Calculated properties

## NiCu4O5 (Pmmn)
r2SCAN meta-GGA results
computed least direct gap: 0.89 eV

## Ni2GeO4 (Fd-3m)
DFT (PBE) results
volume: 10.3 Å³/atom

## BeB2 (F-43m)
diffusion Monte Carlo on cohesion (with LDA's fixed nodes, against r²SCAN+rVV10) results
correction by diffusion Monte Carlo to the cohesive energy: -0.42 eV per atom

## Ni20Nb3B6 (Fm-3m)
r2SCAN meta-GGA results
volume: 10.0 Å³/atom

## Cs2CuAuS2 (C2/m), temperature: 300
self-consistent phonons (a learned potential corrected by PBEsol, on DFT's structure as the potential relaxed it when warm) results
lowest static frequency in the superlattice at 300 K by SCPH in a potential corrected to PBEsol: -12 cm⁻¹
static frequency of the softest mode that doubles the cell at 300 K by SCPH in a potential corrected to PBEsol: -12 cm⁻¹
static frequency of the lowest optical mode at Γ at 300 K by SCPH in a potential corrected to PBEsol: 31 cm⁻¹
anharmonicity σ at 300 K by SCPH in a potential corrected to PBEsol: 0.32

## GaYLi2 (Pmma)
DFT (PBE) results
volume: 22.7 Å³/atom

## sulvanite Cu3NbTe4 (P-43m)
r²SCAN+rVV10 results
volume: 25.7 Å³/atom

## InOI (Pmmn)
rev-vdW-DF2 results
computed band gap: 0.86 eV